Q: What does r2SCAN+U and HSE06 give for Sr3CoN3 in P63/m?
A: The largest ωLO among the polar modes is 655 cm⁻¹.

Task: estimate the r2SCAN and r2SCAN+rVV10 result for RbPt2Se3 in R-3m.
Answer: largest ωLO among the polar modes 232 cm⁻¹

Task: estimate the r2SCAN and r2SCAN+rVV10 result for CsSmS2 in R-3m.
Answer: largest ωLO among the polar modes 287 cm⁻¹

Q: What does PBEsol+U give for CaIr2O6 in P-31m?
A: The largest ωLO among the polar modes is 607 cm⁻¹.

Task: estimate the r2SCAN+U and HSE06 result for CaWF6 in R-3.
Answer: largest ωLO among the polar modes 632 cm⁻¹

Task: estimate the r2SCAN result for Tb3WO6(BO3) in P63.
Answer: largest ωLO among the polar modes 1379 cm⁻¹

Task: estimate the r2SCAN+U+rVV10 and HSE06 result for Cs3Mo2Br9 in P6_3/mmc.
Answer: largest ωLO among the polar modes 255 cm⁻¹

Task: estimate the r2SCAN result for CaZnO2 in Pna2_1.
Answer: largest ωLO among the polar modes 614 cm⁻¹

Q: What does r2SCAN give for Ba6Mg7H26 in Immm?
A: The largest ωLO among the polar modes is 1380 cm⁻¹.

Task: estimate the r2SCAN+rVV10 and HSE06 result for C8H8Cl2CoN2S2 in C2/c.
Answer: largest ωLO among the polar modes 3489 cm⁻¹

Task: estimate the r2SCAN and r2SCAN+rVV10 result for RbI3 in Pnma.
Answer: largest ωLO among the polar modes 165 cm⁻¹

Q: What does r2SCAN+rVV10 and HSE06 give for C10H8CoN6O4S2 in P-1?
A: The largest ωLO among the polar modes is 3228 cm⁻¹.

Task: estimate the r2SCAN result for RuP3 in P-1.
Answer: largest ωLO among the polar modes 508 cm⁻¹

Task: estimate the r2SCAN result for Sc2S3 in R-3.
Answer: largest ωLO among the polar modes 407 cm⁻¹

Q: What does r2SCAN+U and HSE06 give for β-Ni2P2O7?
A: The largest ωLO among the polar modes is 1261 cm⁻¹.

Task: estimate the r2SCAN result for Cs4Zn3F10 in Cmce.
Answer: largest ωLO among the polar modes 477 cm⁻¹

Experiment gives CdS (wurtzite, P63mc) a zone-centre LO phonon of 305 cm⁻¹ (A1, approximate).
Task: estimate the r2SCAN and r2SCAN+rVV10 result for CdS in P6_3mc.
Answer: largest ωLO among the polar modes 301 cm⁻¹

Task: estimate the r2SCAN result for SrMg3SnN4 in Cm.
Answer: largest ωLO among the polar modes 732 cm⁻¹

Task: estimate the r2SCAN result for Al4C2SeS in I-4.
Answer: largest ωLO among the polar modes 838 cm⁻¹